| crystal | system | method | remark | result |
|---|---|---|---|---|
| C_O with added H near the a-Al2O3/a-InGaZnO4 interface | at a depth of 6.9 Å in amorphous InGaZnO4 from interface 1 | HSE06 | one site in one model; includes a wider rearrangement of the stack; an unsure charge correction; the passivant doesn't stay bonded at the defect; its depth differs with its charge; not checked against measurements | energy change on passivation, atoms exchanged with H2 molecules, Fermi level at midgap of amorphous InGaZnO4 (negative if exothermic) -1.99 eV |
| Ge_Ga with added H near the a-HfO2/a-InGaZnO4 interface | at a depth of 2.9 Å in amorphous InGaZnO4 from interface 1 | HSE06 | one site in one model; not checked against measurements | energy change on passivation, atoms exchanged with H2 molecules, Fermi level at midgap of amorphous InGaZnO4 (negative if exothermic) -1.75 eV |
| an O vacancy with added H near the interface of SiO2 on the polar faces of 4H-SiC | 2.6 Å into the amorphous SiO2 from interface 1, the Si face, (0001), of 4H-SiC against SiO2 | HISS | one site in one model; the passivant doesn't stay bonded at the defect; not checked against measurements | passivation energy (negative if exothermic) relative to molecular H2, for EF at the 4H-SiC mid-gap -0.18 eV |
| regular Sn-Al bond with added 2 H near the interface of amorphous Al2O3 on SnO(001) | distance from interface 1 into the SnO: 0.7 Å | HSE06+D3(BJ) | one site in one model; the passivant doesn't stay bonded at the defect; the defect moves or rebonds away from this site; not checked against measurements | passivation energy referenced to molecular H2 (negative = exothermic, EF at mid-gap of SnO) -0.73 eV |
| an N dangling bond (backed by two Si) with added H near the interface of Si3N4 on Si(001) | 0.6 Å into the Si from interface 1 | HSE06 | one site in one model; a lower structure may be missing; this method missed its lab check | reaction energy ΔE for passivation with a reservoir of H2 molecules (Fermi level in the middle of the silicon band gap, negative when exothermic) -1.54 eV |
| O vacancy with added H near the interface of SiO2 on Si0.75Ge0.25(001) strained to Si | at a depth of 0.4 Å in amorphous SiO2 from interface 1 | r2SCAN | one site in one model; its depth differs with its charge; not checked against measurements | passivation energy referenced to molecular H2 (negative = exothermic, EF at mid-gap of Si0.75Ge0.25) 0.73 eV |
| Si dangling bond (backed by two Si and one O) with added H near the interface of Al-doped HfO2/SiO2 on Si(001) | interface 4 (lower Si(001) face in contact with SiO2), 0.5 Å into the Si | HISS | one site in one model; a lower structure may be missing; the same calculation in HSE06 missed its lab check | reaction energy ΔE for passivation with a reservoir of H2 molecules (Fermi level in the middle of the silicon band gap, negative when exothermic) -1.45 eV |
| O vacancy with added H near the amorphous HfO2/amorphous Al2O3 interface | at a depth of 1.9 Å in amorphous Al2O3 from interface 1 | r2SCAN | one site in one model; a lower structure may be missing; not checked against measurements | energy change on passivation, atoms exchanged with H2 molecules, Fermi level at midgap of amorphous HfO2 (negative if exothermic) -0.39 eV |
| V_O–2H complex near the Al2O3/Al0.25Ga0.75N(0001) interface | 0.8 Å deep in a-Al2O3 on Ga-face Al0.25Ga0.75N (0001), interface 1 | r2SCAN | one site in one model; a nearby site is lower; a lower state of another sort isn't counted; a lower structure may be missing; not checked against measurements | passivation energy referenced to molecular H2 (negative = exothermic, EF at mid-gap of Al0.25Ga0.75N) -0.20 eV |
| near-interface V_O plus H for Al2O3 on In-terminated InP(001) | 0.1 Å into the amorphous Al2O3 from interface 1, the upper cation-terminated (001) face of InP against Al2O3 | HISS | one site in one model; includes a wider rearrangement of the stack; the passivant doesn't stay bonded at the defect; a nearby site is lower; a lower state of another sort isn't counted; not checked against measurements | passivation energy referenced to molecular H2 (negative = exothermic, EF at mid-gap of InP) -1.37 eV |
| Si vacancy with added 3 H near the interface of pseudomorphic Si0.75Ge0.25 on Si(001) | Si side of interface 1, d = 3.4 Å | HSE06 | one site in one model; a nearby site is lower; a lower state of another sort isn't counted; not checked against measurements | passivation energy referenced to molecular H2 (negative = exothermic, EF at mid-gap of Si0.75Ge0.25) -2.31 eV |
| an O vacancy with added H near the interface of orthorhombic Hf0.5Zr0.5O2(100) on amorphous SiO2 | 5.7 Å into the amorphous SiO2 from interface 1 | r2SCAN | one site in one model; includes a wider rearrangement of the stack; not checked against measurements | defect passivation reaction energy, H2 molecule chemical-potential reference, exothermic negative, EF at midgap of orthorhombic Hf0.5Zr0.5O2 -0.39 eV |